Calculated properties

Within r²SCAN+rVV10, 5-atom Pd nanocluster on adsorbate-free beta-Mo<sub>2</sub>N(001) (lowest form found, unreacted with the surface) (remark: this method missed its lab check; the slab's magnetism may be an artefact; this method wrongly makes the bulk metal magnetic) is found to have a ΔE per atom relative to bulk metal of -0.03 eV.